Formula & Symmetry & System & Method & Result \\
\hline
Ti$_{2}$ZnNi$_{3}$Al$_{2}$ & P-4m2 & - & GGA-PBEsol & lowest ω$_{opt}$(Γ) (< 0 if imaginary) 69.34 cm^-1; phonon-limited basal-plane resistivity at 300 K 53.72 micro-ohm cm; c-axis electron-phonon resistivity at 300 K 53.50 micro-ohm cm; λ 0.572; mean free path l$_{e}$ of conduction electrons at 300 K 2.746 nm \\
Fe$_{3}$Al & Fm-3m & +2.4% biaxial strain in the (111) plane & PET-OMat-S (machine-learned potential) & lowest ω$_{opt}$(Γ) (< 0 if imaginary) 177.4 cm^-1 \\
hcp Ir & P6$_{3}$/mmc & +1.2% biaxial strain in the (11-20) plane & r²SCAN & lowest ω$_{opt}$(Γ) (< 0 if imaginary) 116.9 cm^-1 \\
Ti3STe5 & P3m1 & - & r²SCAN+rVV10 & lowest ω$_{opt}$(Γ) (< 0 if imaginary) 20.71 cm^-1 \\
Y$_{2}$RuCoZn & Imm2 & - & r²SCAN & lowest ω$_{opt}$(Γ) (< 0 if imaginary) 108.4 cm^-1 \\
In$_{3}$Ga$_{3}$SSe$_{5}$ & Cm & +1.5% biaxial strain in the (001) plane & SevenNet-0+D3(BJ) (machine-learned potential) & lowest ω$_{opt}$(Γ) (< 0 if imaginary) 34.17 cm^-1 \\
NiSi & P2$_{1}$3 & on the lattice of NiGe & PET-OMAD-S (machine-learned potential) & lowest ω$_{opt}$(Γ) (< 0 if imaginary) 88.36 cm^-1 \\
Ag3Hg2In3Te8 & P-4 & - & SevenNet-l3i5 (machine-learned potential) & lowest ω$_{opt}$(Γ) (< 0 if imaginary) 17.61 cm^-1 \\
Ca$_{4}$AuZn & P4/mmm & - & GGA-PBEsol & lowest ω$_{opt}$(Γ) (< 0 if imaginary) 42.49 cm^-1; phonon-limited basal-plane resistivity at 300 K 19.07 micro-ohm cm; c-axis electron-phonon resistivity at 300 K 16.54 micro-ohm cm; λ 0.283; mean free path l$_{e}$ of conduction electrons at 300 K 9.104 nm \\
BaPb$_{3}$O$_{4}$ & I4mm & +1.5% uniaxial strain along [100], other dimensions held & r²SCAN & lowest ω$_{opt}$(Γ) (< 0 if imaginary) 58.66 cm^-1; mean electronic dielectric constant ε$_{∞}$ 5.310; static refractive index n(0) averaged over directions 2.304 \\
MoPt & Amm2 & - & GGA-PBEsol & lowest ω$_{opt}$(Γ) (< 0 if imaginary) 117.3 cm^-1 \\
CaS2O6 & R3 & - & rVV10 & lowest ω$_{opt}$(Γ) (< 0 if imaginary) 92.49 cm^-1 \\